Computed values

Crystal	Symmetry	System	Functional	Remark	²⁹Si isotropic hf coupling (Axx + Ayy + Azz)/3 [MHz]	Anisotropic ²⁹Si hyperfine constant b (A∥ = a + 2b) [MHz]
diamond cubic Si	Fd-3m	Rh on Si's site, charge 0, spin 1/2, about C3v symmetry, nucleus: Si with 4 Si at 2.35 to 2.36 Å, 3.79 Å from the atom with the most spin, mean of 3 alike	HSE06	sensitive to the k-mesh; the isotropic part lacks core polarization	-23.0	-3.54
β-trisilicon tetranitride	-	H interstitial neighboring substitutional Ti on the Si site, charge 0, spin 1/2, about Cs symmetry, nucleus: Si with 4 N at 1.69 to 1.76 Å, 2.96 Å from the atom with the most spin, mean of 2 alike	r2SCAN on HSE06 geometries	the isotropic part lacks core polarization	-6.66	0.45
4H-carborundum	-	missing C atom neighboring substitutional B on the C site, 4H polytype, charge 0, spin 1/2, on the quasi-cubic site of C and the quasi-cubic site of C, about C1 symmetry, nucleus: Si with 3 C at 1.87 to 1.92 Å, 3.21 Å from the atom with the most spin	r2SCAN on HSE06 geometries	the isotropic part lacks core polarization	-194	-20.0
low quartz (silicon(IV) oxide)	-	missing O atom neighboring substitutional Sn on the Si site, charge -1, spin 1/2, about C1 symmetry, nucleus: Si with 3 O at 1.63 to 1.64 Å, 2.7 Å from the atom with the most spin	DD-PBE0 on HSE06 geometries	the isotropic part lacks core polarization	-822	-32.0